PET-OMat-S (machine-learned potential) predicts that Ni2SrBa3H8 [Amm2, #38] has a shear sound speed (polycrystalline) of 1.806 km s⁻¹ and a Debye temperature (elastic) of 233.9 K.
PBEsol gives Bi4Mg4Na2KCs [I4mm, #107] a shear sound speed (polycrystalline) of 1.392 km s⁻¹ and a Debye temperature (elastic) of 143.4 K.